Calculated properties

Task: estimate the vdW-DF3-opt2 result for ScLaAs2Te2 (No. 31) (remark: doubtful: it includes the strain energy of another functional's geometry).
Answer: ΔEf -1.17 eV/atom

Task: estimate the rVV10 result for Sn2TeSe6 (No. 12).
Answer: VRH shear modulus G 15.89 GPa, VRH Young's modulus 40.92 GPa and νH 0.287

Task: estimate the DFT-PBEsol result for the (11-20) surface of MgCdS2 (R3m) (8.1 Å film).
Answer: E_vac − E_CBM 3.90 eV

Q: What does DFT-PBEsol give for Nb substituting for Pt in L12 Pt3Ag (Pm-3m) (1 in 24)?
A: The density of states N(E) averaged over approximately EF ± 0.4 eV is 0.763 states/eV per atom.